Computed values

[DFT (r2SCAN)] AuAg2In (space group Pmmm, orthorhombic): atomic volume = 18.4 Å³/atom
[PBEsol+SOC] VNb3 (space group Fm-3m): atomic volume = 16.4 Å³/atom
[DFT (PBEsol)] AlSiS3 (space group P-31m, trigonal): atomic volume = 19.0 Å³/atom
[DFT (r2SCAN)] LaTlSSe (space group P-6m2): atomic volume = 30.9 Å³/atom
[MACE-MPA-0 (machine-learned potential)] Ta2ZrCN2 (space group Pm, monoclinic): atomic volume = 12.3 Å³/atom
[HISS] PbSnTe2 (space group R3m, rhombohedral), uniaxially strained by +2.4% along [1-100]: atomic volume = 35.3 Å³/atom
[r²SCAN+rVV10] W2NbVTe8 (space group Imm2, orthorhombic): atomic volume = 26.4 Å³/atom
[DFT (r2SCAN)] HfRuCoZn (space group F-43m): atomic volume = 14.2 Å³/atom